Simulation summary

r2SCAN run on monoclinic InGaZnO₄ (space group P2/m), Al–N defect pair (Al_Zn–N_O), an ordered alloy finished: (+1/0) CTL above the VBM = 0.50 eV
r2SCAN run on tetragonal Ti₂Pt₂AlSb (space group I-42d), (0 0 1)-oriented surface, terminated by half a plane of Pt, with Ti₂AlSb beneath finished: half the trace of the surface stress tensor (tensile positive) = 1.8 N/m
r²SCAN with HSE06 band edges run on orthorhombic HoCuS₂ (space group Pnma), S monovacancy (V_S), site 4c at 0.3 0.25 0.26 (remark: further charges may be stable) finished: emission FWHM at 300 K for hole capture in charge state +1 = 0.46 eV
r2SCAN run on orthorhombic Sc₂RhCuGa₄ (space group Amm2), (1 0 0)-oriented surface, ScCu-terminated, with Ga beneath and, on the other side, Ga-terminated, with Ga and ScRh beneath finished: surface energy averaged over both terminations = 1.65 J/m², directionally averaged mean tensile surface stress f = 0.6 N/m
HSE06 run on Be2Si2AsP3 (space group C2), O on P's site, site 2b at 0 0.23 0.5 finished: (+1/0) CTL above the VBM = 1.20 eV, (+1/0) CTL below the CBM = 0.48 eV, (0/-1) CTL above the VBM = 1.31 eV, (0/-1) CTL below the CBM = 0.37 eV
r2SCAN run on double perovskite Ba₂LuIrO₆, (1 1 1)-oriented surface, terminated by half a plane of Lu, with BaO₃ beneath finished: half the trace of the surface stress tensor (tensile positive) = 0.2 N/m
r²SCAN with HSE06 band edges run on monoclinic RbH₂PO₃ (space group P2₁/c), Ba substitutional on Rb (Ba_Rb), site 4e at 0.05 0.02 0.23 finished: ZPL energy for hole capture by the 0 charge state = 5.27 eV, relaxation energy E_rel (hole capture, initial charge 0) = 3.79 eV, average phonon energy ⟨ħω⟩ for hole trapping at a defect of charge 0 = 89 meV, classical activation barrier to radiationless hole capture at a centre of charge 0 = 0.14 eV, photoluminescence peak energy for radiative recombination of a valence-band hole with the defect in charge state 0 = 1.48 eV, emission FWHM at 300 K for hole capture in charge state 0 = 1.41 eV
r²SCAN+rVV10 run on CuHg2AlSe4 (space group I-4), neutral Se vacancy, Se-rich (remark: ends as Hg on Se's site beside a vacancy of Hg) finished: formation enthalpy = 2.1 eV
r²SCAN with HSE06 band edges run on cubic Y₃Cu₃Sb₄ (space group I-43d), Cu interstitial (Cuᵢ), in the growth that favours it most finished: formation energy for EF in the middle of the band gap = 1.24 eV
r²SCAN+rVV10 run on Bi3In3S8 (space group R-3m), (01-12) surface, ending in half a plane of Bi2S2 over S finished: surface energy = 0.3 J/m²
r²SCAN+rVV10 run on NH4In(HPO3)2 (space group P63mc), (10-10) surface, ending in half a plane of H2P2 over O, from the bulk band edges finished: conduction band minimum below the vacuum level = 1.7 eV
r²SCAN with HSE06 band edges run on tetragonal ordered Hg₀.₅Cd₀.₂₅Zn₀.₂₅S (space group I-42m) finished: p-type pinning energy E_pin(p) − E_VBM = 0.05 eV, n-type pinning energy below the conduction band minimum = -0.48 eV
r²SCAN+rVV10 run on rhombohedral YAg₃Te₃ (space group R-3), (2-1-16)-oriented surface, Ag₂Te₂-terminated, with AgTe beneath finished: outward relaxation of surface Te atoms relative to the slab center = 0.13 Å, outward relaxation of surface Ag atoms relative to the slab center = -0.75 Å
r2SCAN run on cubic Na₃PSe₄ (space group I-43m), (1 1 0)-oriented surface, terminated by half a plane of Na, with Se beneath finished: surface energy = 0.3 J/m²
HSE06 run on α-GaN, As–Cd defect pair (As_N–Cd_Ga) (remark: As_N–Cd_Ga(+3) can rearrange into a lower defect; As_N–Cd_Ga can rearrange into a lower defect) finished: binding energy (As_N• + Cd_Ga• + h⁺ -> (As_N-Cd_Ga)•••, isolated defects minus complex) = 1.76 eV
HSE06 run on monoclinic HfO2 (space group P21/c), Sn on Hf's site next to Sn on Hf's site (remark: some electrons of Sn_Hf–Sn_Hf(-4) may be the host's own; the host may rearrange around Sn_Hf–Sn_Hf(-4)) finished: binding energy (Fermi level at the conduction band minimum, isolated defects minus complex) = -0.53 eV
r2SCAN run on orthorhombic TaW₃ (space group Immm), (0 0 1)-oriented surface, TaW-terminated, with 2 W beneath finished: vacuum work function = 4.8 eV
r2SCAN run on orthorhombic SnP₄O₁₂ (space group Pbcn), (0 0 1)-oriented surface, terminated by O (out of 3 O), with O, O, half a plane of P, P, O, 2 O (out of 3 O) and Sn beneath finished: outward relaxation of surface O atoms relative to the slab center = 0.07 Å
r²SCAN+rVV10 run on CsTeSe3 (space group P21/c), self-trapped hole (remark: no self-trapped carrier was found) finished: polaron binding energy = 0.00 eV
r²SCAN with HSE06 band edges run on monoclinic CuPt₂S₄ (space group P2/m), Cl substitutional on S (Cl_S), site 2m at 0.25 0 0.76, in the growth that favours it most finished: formation energy E_f of the defect with charge +1 for a Fermi level at the top of the valence band = 0.38 eV, formation energy E_f of the defect with charge 0 for a Fermi level at the top of the valence band = 1.23 eV, formation energy E_f of the defect with charge -1 for a Fermi level at the top of the valence band = 2.31 eV
r²SCAN+rVV10 run on tetragonal Hf₃Te₂ (space group I4/mmm), isolated Si impurity (remark: it replaces Te; with a chemical potential of -1.77 eV for the replaced atom) finished: ΔH_sol (elemental solute reference) = 0.05 eV
r²SCAN+rVV10 run on monoclinic NaB(OH)₄ (space group P2₁/c) finished: repeat distance per layer in the bulk = 5.15 Å, shortest distance between atoms in adjacent layers = 1.71 Å
r2SCAN run on tetragonal Ti₃Pd₅ (space group P4/mmm), (1 1 0)-oriented surface, Ti₃Pd₅-terminated, with Ti₃Pd₅ beneath finished: outward relaxation of surface Ti atoms relative to the slab center = -0.06 Å
r²SCAN+U run on monoclinic SrFe₃O(PO₄)₃ (space group P2₁/m), (1 0 -1)-oriented surface, SrO-terminated, with P beneath, from the bulk band edges finished: ionization potential (IP) = 6.2 eV
r²SCAN with HSE06 band edges run on fergusonite LaNbO₄ (space group C2/c), N substitutional on O (N_O), site 8f at 0.24 0.47 0.18 finished: number of unpaired electrons in the +3 charge state = 0.00, number of unpaired electrons in the +2 charge state = 1, number of unpaired electrons in the +1 charge state = 0.00, number of unpaired electrons in the -1 charge state = 0.00
r2SCAN run on tetragonal AgCd₂AlO₄ (space group I-42m), (1 0 1)-oriented surface, terminated by half a plane of Ag, with O beneath, from the bulk band edges finished: conduction band minimum below the vacuum level = 5.6 eV
r²SCAN with HSE06 band edges run on BiSnSbO6 (space group P-31c), Sb vacancy finished: number of unpaired electrons in the +2 charge state = 1, number of unpaired electrons in the 0 charge state = 1, number of unpaired electrons in the -2 charge state = 1, number of unpaired electrons in the -3 charge state = 0.00, number of unpaired electrons in the -5 charge state = 0.00
r2SCAN run on Cu2MgSiS4 (space group Pmn21), (010) surface, ending in 2 S over 2 Cu finished: surface energy = 0.3 J/m²
r2SCAN run on MgTi3Zn4 (space group Pmmm), (011) surface, ending in TiZn over TiZn and TiZn and, on the other side, ending in MgZn over TiZn finished: surface energy averaged over both terminations = 1.72 J/m², directionally averaged mean tensile surface stress f = 2.0 N/m
HSE06 run on olivine-type Ca₂SnS₄, (1 0 0)-oriented surface, Ca-terminated, with 2 S beneath, from the bulk band edges finished: ionization potential (IP) = 7.2 eV
r²SCAN with HSE06 band edges run on tetragonal KBH₄, Ge substitutional on B (Ge_B) finished: ZPL energy for hole capture by the 0 charge state = 5.12 eV, relaxation energy E_rel (hole capture, initial charge 0) = 2.56 eV, photoluminescence peak energy for radiative recombination of a valence-band hole with the defect in charge state 0 = 2.57 eV, emission FWHM at 300 K for hole capture in charge state 0 = 1.21 eV
r²SCAN+U+rVV10 run on monoclinic Mn₄SiO₄(TeO₃)Cl₂ (space group P2₁/m) finished: net spin moment = 0.0 μB per atom